At the r2SCAN level, the Ca_Hf-Al_Hf complex in monoclinic HfO2 [#14] (charge state -3) shows a mean QTAIM charge q(O) of 2 atoms 3.1 Å from the centre of the defect of -1.31 e, an O QTAIM charge (single atom, 3.2 Å from the defect centre, lower-valued of 2 site types there) of -1.41 e, a Bader charge of one O atom 3.2 Å from the defect center (higher value of the 2 types at that distance) of -1.29 e, a Bader charge on a single O atom at 3.4 Å from the defect centre of -1.30 e, a Bader charge on a single O atom at 3.5 Å from the defect centre of -1.43 e and an O QTAIM charge (single atom, 3.9 Å from the defect centre, lower-valued of 2 site types there) of -1.41 e.